Simulation summary

We ran r²SCAN+rVV10 on octafluorocyclobutane adsorbed on fluorinated monoclinic HfO2(001), with 7.6 bridging F per nm² (coverage 0.95 per nm², intact) (remark: one of several forms of this termination; the surface is metastable, as it has a lower form) and found that its shortest bond from adsorbate F to surface Hf is 2.47 Å and its maximum adsorption-induced C–F bond length change is 0.033 Å.